{"formula": "ordered Ba0.75Sr0.25MgF4(100)", "sg": "Cm", "xc": "DFT-r2SCAN", "surface energy [J/m²]": 0.4}
{"formula": "PrSr2SbO6(100)", "sg": "P2_1/c", "xc": "DFT-r2SCAN", "surface energy [J/m²]": 1.1}
{"formula": "Zn2SnS4", "sg": "I-4", "case": "(110) surface", "xc": "DFT-r2SCAN", "surface energy [J/m²]": 0.6}
{"formula": "Sn2CoFe(100)", "sg": "P2/m", "xc": "DFT-PBEsol", "surface energy [J/m²]": 1.4}
{"formula": "CuS2Br6(10-1)", "sg": "P-1", "xc": "r²SCAN+rVV10", "surface energy [J/m²]": 0.2}
{"formula": "ordered HgTe0.8S0.2(11-21)", "sg": "P3m1", "xc": "r²SCAN+rVV10", "surface energy [J/m²]": 0.2}
{"formula": "InSrBaSbO6(211)", "sg": "F-43m", "xc": "DFT-r2SCAN", "surface energy [J/m²]": 1.5}
{"formula": "AlHg2CuSe4(110)", "sg": "I-4", "xc": "r²SCAN+rVV10", "remark": "perhaps lowered by a distortion", "surface energy [J/m²]": 0.6}